First-principles data

With r2SCAN, we obtain for IrO$_{6}$Sr$_{2}$V [I4/m] (+1% biaxial strain parallel to (110)) an energy difference ΔE with respect to the unstrained lattice of 2.290 meV/atom and an average in-plane stress (tensile positive) of 3.298 GPa.
With GFN1-xTB (tight binding), we obtain for Pb$_{4}$SSe$_{3}$ [I4/mmm] ([001] axis strained by +2.25%, remaining dimensions unchanged) an energy difference ΔE with respect to the unstrained lattice of 10.85 meV/atom and a uniaxial stress σ (positive in tension) of 5.826 GPa.